According to GGA-PBE, zinc blende Si0.5Ge0.5 (F-43m) (+2.4% (110) biaxial strain) has a lowest zone-center optical phonon frequency (negative if imaginary) of 377.4 cm-1.